DFT results

According to PET-OMat-S (machine-learned potential), AgNiSb2 in P-3m1 (remark: without LO-TO splitting) has a highest-frequency Γ mode without LO–TO splitting of 195 1/cm.
According to rev-vdW-DF2, MgGeSi2O6 in R3 has a cell volume per atom of 11.7 Å³ per atom.